Simulation summary

| Formula | Symmetry | Case | Method | Remark | Result |
|---|---|---|---|---|---|
| ScRh3C | Pm-3m, No. 221 | r²SCAN geometry | r2SCAN with spin–orbit coupling + Boltzmann transport with a constant relaxation time | the same calculation in r2SCAN missed its lab check on Hall coefficients for a constant mean free path; its Fermi surface is small, so slight doping could change this greatly | ordinary Hall coefficient R_0 in the weak-field limit at 295 K (negative for electron-like carriers) 233 ×10⁻¹⁰ m³/C |
| amorphous In-Ga-Zn oxide (In:Ga:Zn = 4:2:3) | - | Zn atom (bonded to 4 O; 3.99 Å from the defect) at interstitial H (charge -1; as a hydroxyl; nearest metals In at 2.6 Å, In at 2.8 Å, Zn at 2.8 Å, In at 2.9 Å and Zn at 3.0 Å) | r2SCAN meta-GGA | such values missed their lab check; a learned potential made the glass; it may ionize in a larger cell; metals trap two of the electrons, and in HSE06 such forms are almost never as stable as charge +1 | zinc-67 quadrupolar coupling C_Q -21.1 MHz; quadrupolar asymmetry 0.39 |
| CCCC on Al-terminated Al3Ti(110) | - | - | RPBE//rev-vdW-DF2 | the same calculation in rev-vdW-DF2 missed its lab check | formation energy ΔE_f with respect to gaseous CH4 and H2 8.37 eV |
| dissociative electron ionisation of an isolated CH3I molecule giving neutral CH3, I⁺ and 2 outgoing electrons | - | - | r2SCAN-D4//ωB97X-D3(BJ) | - | reaction threshold energy from thermochemistry at 0 K 12.60 eV |
| hexagonal La2O3 | P-3m1, No. 164 | V_{O} defect, at the O site with 4 La neighbors (average distance 2.39 Å), spin moment 0 μB in the +2 charge state and 1 μB in the +1 charge state, with the +1 charge state in a metastable structure | HISS | the host also self-traps holes; such values missed their lab check | emission FWHM at 0 K for hole capture in charge state +1 0.45 eV |
| a-InGaZnO (In:Ga:Zn = 2:3:1) | - | O vacancy (charge +1; the missing O was bonded to 1 In and 2 Ga; nearest metals Ga at 1.8 Å, Ga at 2.0 Å, In at 2.3 Å, Ga at 3.4 Å and Zn at 3.6 Å) | LAK on r2SCAN geometries | not checked against measurements; a learned potential made the glass; this form is never the stable one in HSE06 | In, Ga and H hyperfine-induced ESR width (SD of the full spectrum about its centre) 80.4 mT; square root of the second central moment of the full EPR spectrum due to In, Ga and H hyperfine interactions without the nucleus contributing most 14.6 mT; normalized participation ratio of the spin density (~170-atom cell) 0.041 |
| InGaZnO4 (amorphous, quench rate = 270 K/ps) | - | O atom (bonded to 1 Ga and 2 Zn; 3.72 Å from the defect) at an O vacancy holding two H (charge +2; as one H on metal and a hydroxyl; the missing O was bonded to 2 In and 1 Ga; nearest metals Ga at 1.8 Å, In at 2.4 Å, Zn at 2.9 Å, In at 3.0 Å and In at 3.7 Å) | r2SCAN meta-GGA | not checked against measurements; a learned potential made the glass; without the cell's charged background, about 0.2 eV higher per unit of positive charge; with the core hole its sign may differ | initial-state O 1s core-level shift (CLS) from the mean O binding energy in the defect-free film 0.26 eV; O 1s BE shift (initial state only, same atom, defective minus pristine) 0.15 eV |
| GaP | F-43m, No. 216 | under uniaxial tension along [110], all other stress components relaxed | r2SCAN meta-GGA | - | deformation energy ΔE at 1% strain in tension 0.9 meV per atom; deformation energy ΔE at 2.5% strain in tension 5.6 meV per atom; deformation energy ΔE at 5% strain in tension 21.4 meV per atom; deformation energy ΔE at 7.5% strain in tension 45.7 meV per atom; deformation energy ΔE at 10% strain in tension 77.1 meV per atom; deformation energy ΔE at 12.5% strain in tension 114.2 meV per atom |
| CH3I adsorbed on the Mo/N-terminated (001) surface of β-Mo2N | - | - | detailed balance with unit sticking on r2SCAN+rVV10//rev-vdW-DF2 | the same calculation in rev-vdW-DF2 missed its lab check on binding energies | log10 of the desorption rate constant in s⁻¹ at 200 °C 2.5; log10 of the desorption rate constant in s⁻¹ at 300 °C 4.6; log10 of the desorption rate constant in s⁻¹ at 400 °C 6.0 |
| β-Si3N4(0001) with 6.0 OH and 6.0 NH per nm², after replacing 4.0 OH per nm² by Cl | - | reaction OH(surface) + 1/2 Cl2(g) → Cl(surface) + 1/2 O2(g) + 1/2 H2(g), 1.50 nm² cell | r2SCAN+rVV10 | not checked against measurements; the starting surface has a lower form | integral reaction energy at this coverage, averaged from zero coverage 1.78 eV |
| gaseous Ru(dmpd)2 | - | name: bis(2,4-dimethylpentadienyl)ruthenium | ωB97M-V//ωB97X-D3(BJ) | not checked against measurements; the ion is at best metastable | adiabatic EA (anion rearranges during geometry optimization) -0.25 eV; vertical detachment energy of the rearranged anion 1.20 eV |
| scandium substituted on the hafnium site at the 180° domain wall on (010) in ferroelectric Pca2_1 Hf0.5Zr0.5O2 | - | X_2^- mode changes sign across the DW, polar layers unshifted (locally Pbca), [001] layered cation ordering, q = -1, site (0, 0, 0) in the nonpolar reference cell, 1 defect/53 Å² of DW, DW motion by O shifts across the cation plane | r2SCAN on r2SCAN+rVV10 geometries | not checked against measurements | energy barrier for moving the defect-free domain wall over the same wall area 0.774 eV |
| Ge | Fd-3m, No. 227 | 1/2[1-10](111) slip, shuffle set | LDA on r2SCAN geometries | not checked against measurements | unstable stacking energy, atoms relaxed only perpendicular to the fault plane 1249 mJ/m² |
| non-crystalline SiO2 carrying 4.1 OH per nm² of surface | - | Cl atom (in a molecule with no bond to the surface; bonded to Si; accepting 2 H bonds from O) of intact adsorbed SiMe3Cl, adsorption density 0.69 nm⁻² | PBEsol ΔSCF on r2SCAN+rVV10 geometries | not checked against measurements; one small patch, and a learned potential made the glass; the surface is metastable, as it has a lower form | Cl 2p3/2 CLS w.r.t. the Si-bound Cl site of gas-phase TMSCl 0.07 eV |
| NiSi2 | Fm-3m, No. 225 | freestanding 1.24 nm (111) film, 12 atomic planes, both sides ending in Si 0.78 Å above the adjacent Ni plane as cut, ordered H overlayer adsorbed on the upper side at 8 atoms nm⁻², current in the [10-1] direction at 300 K | r2SCAN meta-GGA | not checked against measurements | ballistic conductance per unit width G/W 7.08 G₀/nm; Sharvin conductance per unit area 0.441 ×10¹⁵ S/m²; (G_bal/A)/(G_bal/A)_bulk 0.801; σ/σ_bulk (same constant τ) 0.846; ballistic conductance relative to the clean film along the same crystal direction 0.920 |
| the gas-phase reaction BiMe2(nPr) → BiMe2 + nPr | - | - | a collision-limit estimate on CCSD(T)//PBE0-D3(BJ) | not checked against measurements | log10 of the upper-bound first-order rate constant (s⁻¹) in the high-pressure limit at 200 °C -3.5; log10 of the upper-bound first-order rate constant (s⁻¹) in the high-pressure limit at 300 °C 0.5; log10 of the upper-bound first-order rate constant (s⁻¹) in the high-pressure limit at 400 °C 3.3 |
| molybdenum at a Σ5 coincidence-site-lattice symmetric tilt boundary in fcc Ir, (210) plane and [001] tilt axis | - | dopant on Ir site, 1.21 dopant atoms/nm² | r2SCAN meta-GGA | - | shortest molybdenum-iridium distance 2.59 angstrom; molybdenum solute charge by Bader partitioning 1.23 e; expansion normal to the boundary relative to the clean boundary 0.00 angstrom |
| SiH2N(CH3)2(ads) → SiHN(CH3)2(ads) + H(ads) on Si-terminated tetragonal MoSi2(112) | - | - | harmonic transition-state theory on rev-vdW-DF2 | this method missed its lab check on barriers | log10(k_f/s⁻¹) at 200 °C 6.5; log10(k_f/s⁻¹) at 300 °C 7.7; log10(k_f/s⁻¹) at 400 °C 8.5 |
| bare ruthenium(0001) | - | benzenethiol adsorbed, in-plane cell area 1.01 nm² | rev-vdW-DF2//r2SCAN+rVV10 | this method missed its lab check on desorption | adsorption energy of the intact molecule, negative when bound -3.16 eV |
| an isolated pair of neutral F and Fe atoms | - | lowest electronic state found, positive if the Fe end is positive | scalar-relativistic r2SCAN | - | net electric dipole at a pair distance of 0.9 Å -2.16 D; net electric dipole at a pair distance of 1 Å -1.77 D; net electric dipole at a pair distance of 1.1 Å -1.15 D; net electric dipole at a pair distance of 1.2 Å -0.16 D; net electric dipole at a pair distance of 1.3 Å 0.76 D; net electric dipole at a pair distance of 1.4 Å 1.50 D |
| monoclinic HfO2 | P21/c, No. 14 | V_{Hf} defect, total spin moment of 0 μB in the 0 charge state and 1 μB in the -1 charge state | DD-r2SCAN | a lower electronic state was found; the carrier changes its orbital on the way; one vibration describes it poorly; the host also self-traps holes; such barriers missed their lab check, and real ones can be far lower | classical activation energy for hole capture at charge -1, from the CC diagram 0.03 eV; Marcus-theory energy barrier to hole capture, initial charge -1 0.09 eV |
| orthorhombic GeSe | - | Ga_{Ge} defect | HSE06 hybrid DFT | - | minimum Ga–Se interatomic distance in charge state +1 2.34 angstrom; off-center distance of the Ga dopant, charge state +1 0.92 angstrom; minimum Ga–Se interatomic distance in charge state 0 2.53 angstrom; off-center distance of the Ga dopant, charge state 0 0.14 angstrom; minimum Ga–Se interatomic distance in charge state -1 2.69 angstrom; off-center distance of the Ga dopant, charge state -1 0.33 angstrom |
| RuAl | Pm-3m, No. 221 | suspended 0.98 nm diameter [110]-oriented nanowire, periodic Al12Ru12 cell of 24 atoms, current parallel to the wire, at 300 K | PBEsol on rescaled r2SCAN geometries | not checked against measurements | Sharvin conductance 7.37 G₀; Sharvin conductance per unit area 0.760 ×10¹⁵ S/m²; (G_bal/A)/(G_bal/A)_bulk 0.555; σ/σ_bulk (same constant τ) 0.351; G↑/(G↑ + G↓) in the ballistic limit (↑ = majority spin) 45 % |
| free-standing Hf0.5Zr0.5O2 slab (parent phase: tetragonal P42/nmc, orientation: (001), cation layers: 6) | - | planes indexed in a 3.6 × 3.6 × 5.2 Å lattice, alternating hafnium and zirconium planes, NH replacing oxygen at 2 site(s) per 26 Å² on each face | HSE06 on r2SCAN+rVV10 geometries | not checked against measurements; it may have no barrier to the lower form; sensitive to the arrangement of H; only metastable; the k-mesh can miss a band edge | electron affinity (EA) based on the bulk conduction band edge, averaged over the top and bottom surfaces 1.16 eV |